Simulation summary

Within transition-state theory with Eckart tunneling on PW6B95-D3(BJ)//ωB97X-D3(BJ), the bimolecular gas-phase abstraction step CF$_3$ + Si(CH$_3$)$_4$ → CHF$_3$ + Si(CH$_2$)(CH$_3$)$_3$ is found to have a log₁₀ of the second-order rate constant (cm³ molecule⁻¹ s⁻¹) in the infinite-pressure limit at 100 °C of -16.7, a log₁₀ of the second-order rate constant (cm³ molecule⁻¹ s⁻¹) in the infinite-pressure limit at 200 °C of -16.1, a log₁₀ of the second-order rate constant (cm³ molecule⁻¹ s⁻¹) in the infinite-pressure limit at 300 °C of -15.7 and a log₁₀ of the second-order rate constant (cm³ molecule⁻¹ s⁻¹) in the infinite-pressure limit at 400 °C of -15.3.

Within r2SCAN, Fe diffusing by the vacancy mechanism in rhodium aluminide (RhAl) (Pm-3m, no. 221) (substituting for Rh, as a complex with a vacant Rh site) is found to have a net Bader charge of the Fe atom in the transition state of 0.09 e, a μ(Fe) at the transition state of 2.96 μB, a relaxation volume at the saddle point of 0.8 Å³, a shortest Fe–Al separation in the transition-state geometry of 2.46 Å and a shortest Fe–Rh separation in the transition-state geometry of 2.57 Å.

Within r2SCAN, an O atom (of a hydroxyl; neighbours Ga at 1.93 Å (which has 5 O), Zn at 1.99 Å (3 O), In at 2.45 Å (5 O); H at 0.999 Å; 1.0 Å from the defect) at interstitial H (charge -1; as a hydroxyl; nearest metals Ga at 2.4 Å, Zn at 2.5 Å, Ga at 2.8 Å, In at 2.8 Å and Zn at 3.0 Å) in amorphous indium gallium zinc oxide with an atomic ratio of In:Ga:Zn = 1:4:1 (remark: not checked against measurements; a learned potential made the glass; metals trap two of the electrons, and in HSE06 such forms are almost never as stable as charge +1; without the cell's charged background, about 0.2 eV higher per unit of positive charge; with the core hole its sign may differ) is found to have an O 1s binding energy shift in the initial-state approximation, relative to the O mean in the pristine film of 0.31 eV and a change in the atom's initial-state O 1s binding energy on introducing the defect of 0.28 eV.

Within transition-state theory on r2SCAN+rVV10 with PBEsol's prefactor, a single Zr adatom at an A step (with a square microfacet) of Hf(0001) (remark: this method missed its lab check on barriers; the slab's magnetism may be an artefact) is found to have a hopping rate per path along the step edge, at its foot, at 25 °C of 480 s⁻¹, a hopping rate per path along the step edge, at its foot, at 100 °C of 45000 s⁻¹, a hopping rate per path along the step edge, at its foot, at 250 °C of 8e+06 s⁻¹ and a hopping rate per path along the step edge, at its foot, at 400 °C of 1.4e+08 s⁻¹.

the aqueous cleavage of the Zn-O bond of Zn(OH)(H2O)2-OIn(OH)2(H2O) (a cluster model of an oxide of In, Ga, Zn or Sn, such as IGZO or ITO) by HF with H3O⁺ (with 3 extra waters treated explicitly, 1 mol L⁻¹ preassembled etchant, metal first coordinates the incoming group) was studied in PBE0-D3(BJ)/SMD//B3LYP-D4 (remark: this method missed its lab check; the change with temperature is unreliable; the metal has fewer neighbors than in many solids, so may react far more easily than its film; the metal may hold too few waters; ωB97M-V's barriers on metals are below measured ones; forms with a further bridge, which can be much lower, were left out), where its log10 of the Eyring rate constant per bond (s⁻¹) at 80 °C and 1 M preassociated etchant equals 8.6.

Within r2SCAN, a substitutional Ti impurity at the Mg site neighboring a substitutional B impurity at the Mg site in periclase (magnesium monoxide) (charge -1, Cs symmetry, atom: the defect's B, with 1 O, 1 Ti and 2 Mg as neighbours) is found to have an ω$_E$ (stiffest axis, all other atoms clamped) of 803 cm⁻¹, a middle principal Einstein frequency of the atom with the rest of the lattice held fixed of 480 cm⁻¹ and a single-atom vibrational frequency in the softest direction with all other atoms frozen of 399 cm⁻¹.

An In atom (with a share of the trapped electrons; neighbours O at 2.15, 2.25 and 2.48 Å; nearest metal Zn at 2.71 Å; 2.31 Å from the defect) at an O vacancy holding one H (charge -1; as H on metal; the missing O was bonded to 2 In and 2 Zn; nearest metals Zn at 1.8 Å, Zn at 2.0 Å, In at 2.3 Å, In at 2.7 Å and Zn at 3.4 Å) in indium zinc oxide (amorphous, 1 In per 5 Zn) was studied in r2SCAN (remark: a learned potential made the glass; it may ionize in a larger cell; metals trap two of the electrons, and in HSE06 such forms are almost never as stable as charge +1), where its additional s electron count in the atom's sphere compared with its defect-free value equals 0.33.

an As vacancy near the interface of HfO2 on GaAs(110) (3.1 Å into the GaAs from interface 1, the upper (110) face of GaAs against HfO2, at a site bonded to 4 Ga) was studied in r2SCAN (remark: one site in one model; shallow levels aren't counted; the defect moves or rebonds away from this site), where its stable charge state at the VBM of GaAs equals 1 e and its stable charge state for the Fermi level at the GaAs conduction band minimum equals -3 e.

The band of the symmetric Mo-C stretch of CH2 bonded to three Mo (mixed with the rock of CH2 bonded to three Mo; 2 modes per cell) at the reacting site after the step Me* → CH2* + H* (earlier: Me is adsorbed alone) on pristine Mo(110) slab (supercell cross-section 1.1 nm²) was studied in PBEsol (remark: the product may have lower forms), where its average interatomic distance in the bonds that stretch equals 2.197 Å.

Within PBEsol ΔSCF on r2SCAN+rVV10 geometries, a surface O atom (bonded to 3 La, and to Hf of the adsorbate; 0.5 Å above the adsorbate-free surface's top heavy atom) beside intact adsorbed HfCp(NMe2)3 on bare h-La$_2$O$_3$(0001) (θ = 0.83 nm⁻²) (remark: its lab check passed, but had no case like this; a little less sure, as it converged slowly) is found to have an O 1s core ionization energy (relative to the vacuum level of the surface with no adsorbate, calibrated using one experimental peak) of 534.04 eV.

Within r2SCAN+rVV10 with HSE06 band edges, a substitutional Rh impurity at the In site in AlAs$_4$In$_3$ (P-43m, no. 215) (alloy with an ordered atomic arrangement) (remark: spin-orbit coupling matters here, and is left out; less sure for a partly filled d or f shell) is found to have a trap level E$_t$ − E$_v$ (+/0) of 0.41 eV and a trap depth E$_c$ − E$_t$ (+/0) of 0.62 eV.

a Si vacancy near the SiO$_2$/relaxed Si$_{0.25}$Ge$_{0.75}$(001) interface (8.0 Å into Si$_{0.25}$Ge$_{0.75}$ from interface no. 1, site having 3 Ge and 1 Si atoms as bonding partners) was studied in HSE06 (remark: one site in one model; this method missed its lab check), where its Fermi-contact term A$_{iso}$ for Ge-73, atom of highest spin density, q = -3 equals -193.0 MHz.